Computed values

## RbCs<sub>3</sub>F<sub>4</sub> in Im-3m
PET-MAD-S 1.6 (machine-learned potential) results
lowest zone-center optical phonon frequency (negative if imaginary): -37.15 1/cm

## MnFe3C4 in Pmm2
DFT (PBEsol) results
lowest zone-center optical phonon frequency (negative if imaginary): -339.0 1/cm

## Co<sub>4</sub>W<sub>3</sub>Ta<sub>2</sub> in P-3m1
EAM (force field) results
lowest zone-center optical phonon frequency (negative if imaginary): 78.22 1/cm

## Pt<sub>4</sub>Y<sub>3</sub>As<sub>4</sub> in Immm
DFT (PBEsol) results
lowest zone-center optical phonon frequency (negative if imaginary): -74.22 1/cm